With r²SCAN, we obtain for orthorhombic BaCaGe (Pnma) a density of 4.15 g/cm3, a formation energy ΔE$_{cp}$ relative to the most competing phases of -37 meV per atom and a cohesive energy per atom of 3.38 eV per atom.
Calculations on tetragonal TaZn$_2$Al (P4/mmm) with r²SCAN yield a density of 9.44 g/cm3, a formation energy ΔE$_{cp}$ relative to the most competing phases of 43 meV per atom, a cohesive energy per atom of 3.82 eV per atom and an electronic density of states at the Fermi level N(E$_F$) of 0.20 per eV per atom.
Calculations on tetragonal MnPt$_4$Cu$_3$ (I4/mmm) with r²SCAN yield a density of 15.48 g/cm3, a formation energy ΔE$_{cp}$ relative to the most competing phases of 7 meV per atom, a cohesive energy per atom of 5.04 eV per atom and an electronic density of states at the Fermi level N(E$_F$) of 0.41 per eV per atom.
Calculations on TiFe5 (Cmmm) with r²SCAN yield a density of 7.44 g/cm3, a formation energy ΔE$_{cp}$ relative to the most competing phases of 31 meV per atom, a cohesive energy per atom of 4.75 eV per atom and an electronic density of states at the Fermi level N(E$_F$) of 0.65 per eV per atom.
Calculations on tetragonal PbTe$_2$ (I4/mcm) with r2SCAN+rVV10 yield a density of 7.75 g/cm3, a formation energy ΔE$_{cp}$ relative to the most competing phases of 50 meV per atom, a cohesive energy per atom of 2.98 eV per atom and an electronic density of states at the Fermi level N(E$_F$) of 0.05 per eV per atom.
Calculations on orthorhombic Au$_3$InBi$_2$ (Cmcm) with r²SCAN yield a density of 12.62 g/cm3, a formation energy ΔE$_{cp}$ relative to the most competing phases of -1 meV per atom, a cohesive energy per atom of 2.98 eV per atom and an electronic density of states at the Fermi level N(E$_F$) of 0.33 per eV per atom.
With r²SCAN, we obtain for cubic Ni$_2$TiAl (Fm$\bar{3}$m) a density of 6.39 g/cm3, a formation energy ΔE$_{cp}$ relative to the most competing phases of -53 meV per atom, a cohesive energy per atom of 5.03 eV per atom and an electronic density of states at the Fermi level N(E$_F$) of 0.83 per eV per atom. When it is measured, the density is 6.38 g/cm³ (DO3).
Calculations on L12 CoPt$_3$ with r²SCAN yield a density of 18.44 g/cm3, a formation energy ΔE$_{cp}$ relative to the most competing phases of -3 meV per atom, a cohesive energy per atom of 5.58 eV per atom and an electronic density of states at the Fermi level N(E$_F$) of 0.79 per eV per atom.
Calculations on rhombohedral Li$_4$Fe$_3$AlO$_8$ (R$\bar{3}$m) with HSE06 yield a density of 4.12 g/cm3 and a formation energy ΔE$_{cp}$ relative to the most competing phases of 40 meV per atom.
With r2SCAN+rVV10, we obtain for Ba2ZnP2 (Ibam) a density of 4.73 g/cm3, a formation energy ΔE$_{cp}$ relative to the most competing phases of -46 meV per atom and a cohesive energy per atom of 3.76 eV per atom.
With r2SCAN+U, we obtain for monoclinic BaSrFe$_4$O$_7$ (Cc) a density of 4.88 g/cm3 and a formation energy ΔE$_{cp}$ relative to the most competing phases of 30 meV per atom.
With r²SCAN, we obtain for cubic Mn$_3$Sn (Fm$\bar{3}$m) a density of 7.20 g/cm3, a formation energy ΔE$_{cp}$ relative to the most competing phases of 39 meV per atom, a cohesive energy per atom of 3.25 eV per atom and an electronic density of states at the Fermi level N(E$_F$) of 0.75 per eV per atom.
Calculations on CeY4S7 (Cm) with r²SCAN yield a density of 4.22 g/cm3, a formation energy ΔE$_{cp}$ relative to the most competing phases of 36 meV per atom, a cohesive energy per atom of 5.80 eV per atom and an electronic density of states at the Fermi level N(E$_F$) of 0.14 per eV per atom.
Calculations on tetragonal Fe$_4$CoSiB$_2$ (I4/mcm) with r²SCAN yield a density of 7.11 g/cm3, a formation energy ΔE$_{cp}$ relative to the most competing phases of 82 meV per atom, a cohesive energy per atom of 5.28 eV per atom and an electronic density of states at the Fermi level N(E$_F$) of 0.73 per eV per atom.
Calculations on triclinic Fe$_{32}$O$_{35}$ (P1) with r2SCAN+U yield a density of 5.55 g/cm3 and a formation energy ΔE$_{cp}$ relative to the most competing phases of 47 meV per atom.
Calculations on rhombohedral VFeCo$_4$Ga$_2$ (R$\bar{3}$m) with r²SCAN yield a density of 8.58 g/cm3, a formation energy ΔE$_{cp}$ relative to the most competing phases of 7 meV per atom, a cohesive energy per atom of 4.52 eV per atom and an electronic density of states at the Fermi level N(E$_F$) of 0.25 per eV per atom.
Calculations on rhombohedral MgIn$_2$N$_2$ (R$\bar{3}$m) with r²SCAN yield a density of 6.43 g/cm3, a formation energy ΔE$_{cp}$ relative to the most competing phases of 12 meV per atom and a cohesive energy per atom of 3.57 eV per atom.
With r²SCAN, we obtain for pentlandite Co$_9$S$_8$ a density of 5.69 g/cm3, a cohesive energy per atom of 4.32 eV per atom and an electronic density of states at the Fermi level N(E$_F$) of 0.298 per eV per atom. Experiment gives it a density of 5.34 g/cm³ (pentlandite, X-ray cell) and a cohesive energy of 4.23 eV per atom.
Calculations on monoclinic CoMnV$_4$O$_{12}$ (C2) with r2SCAN+U yield a density of 3.43 g/cm3 and a formation energy ΔE$_{cp}$ relative to the most competing phases of -2 meV per atom.
Calculations on orthorhombic Mg$_3$Rh$_2$Cu (Cmmm) with r²SCAN yield a density of 6.41 g/cm3, a formation energy ΔE$_{cp}$ relative to the most competing phases of -10 meV per atom, a cohesive energy per atom of 3.72 eV per atom and an electronic density of states at the Fermi level N(E$_F$) of 0.19 per eV per atom.
Calculations on Ba2CuMn2F14 (C2/c) with r2SCAN+U yield a density of 4.38 g/cm3 and a formation energy ΔE$_{cp}$ relative to the most competing phases of 57 meV per atom.
With r²SCAN, we obtain for cubic Ca$_6$ZrO$_8$ (Fm$\bar{3}$m) a density of 3.51 g/cm3, a formation energy ΔE$_{cp}$ relative to the most competing phases of 16 meV per atom and a cohesive energy per atom of 6.06 eV per atom.
With PBEsol, we obtain for trigonal Ti$_2$Ni$_3$Zn (P$\bar{3}$m1) a density of 7.46 g/cm3, a formation energy ΔE$_{cp}$ relative to the most competing phases of 29 meV per atom and an electronic density of states at the Fermi level N(E$_F$) of 0.86 per eV per atom.
Calculations on InSiSe3 (P-31m) with r²SCAN yield a density of 4.81 g/cm3, a formation energy ΔE$_{cp}$ relative to the most competing phases of -31 meV per atom and a cohesive energy per atom of 3.55 eV per atom.
Calculations on cubic Ca$_3$LaH$_8$ (Pm$\bar{3}$m) with r²SCAN yield a density of 2.69 g/cm3, a formation energy ΔE$_{cp}$ relative to the most competing phases of 28 meV per atom, a cohesive energy per atom of 3.07 eV per atom and an electronic density of states at the Fermi level N(E$_F$) of 0.17 per eV per atom.
With r²SCAN, we obtain for tetragonal Mn$_3$Si (I4/mmm) a density of 6.66 g/cm3, a formation energy ΔE$_{cp}$ relative to the most competing phases of -31 meV per atom, a cohesive energy per atom of 3.87 eV per atom and an electronic density of states at the Fermi level N(E$_F$) of 0.40 per eV per atom. In experiments on Mn3Si (low temperature form, Fm-3m), the density is 6.71 g/cm³ (pycnometry).
With r2SCAN+rVV10, we obtain for orthorhombic Rb$_2$LiSb (Cmcm) a density of 3.22 g/cm3, a formation energy ΔE$_{cp}$ relative to the most competing phases of 1 meV per atom and a cohesive energy per atom of 2.12 eV per atom.
With r²SCAN, we obtain for Zr2InC MAX phase (P63/mmc) a density of 6.98 g/cm3, a formation energy ΔE$_{cp}$ relative to the most competing phases of -37 meV per atom, a cohesive energy per atom of 6.17 eV per atom and an electronic density of states at the Fermi level N(E$_F$) of 0.26 per eV per atom. In the lab, Zr2InC (P63/mmc) shows a density of 7.1 g/cm³.
With r²SCAN, we obtain for YFeCo3B (P6/mmm) a density of 7.31 g/cm3, a formation energy ΔE$_{cp}$ relative to the most competing phases of 74 meV per atom, a cohesive energy per atom of 5.11 eV per atom and an electronic density of states at the Fermi level N(E$_F$) of 0.69 per eV per atom.
Calculations on SrSeO3 (P21/m) with r²SCAN yield a density of 4.65 g/cm3, a formation energy ΔE$_{cp}$ relative to the most competing phases of -129 meV per atom and a cohesive energy per atom of 4.62 eV per atom.
With r²SCAN, we obtain for tetragonal ordered Ag$_2$Te$_{0.5}$S$_{2.5}$ (I4/m) a density of 6.14 g/cm3, a formation energy ΔE$_{cp}$ relative to the most competing phases of 55 meV per atom, a cohesive energy per atom of 2.88 eV per atom and an electronic density of states at the Fermi level N(E$_F$) of 0.42 per eV per atom.
Calculations on monoclinic NaBaI$_3$ (P2$_1$/c) with r2SCAN+rVV10 yield a density of 4.06 g/cm3, a formation energy ΔE$_{cp}$ relative to the most competing phases of 79 meV per atom and a cohesive energy per atom of 3.31 eV per atom.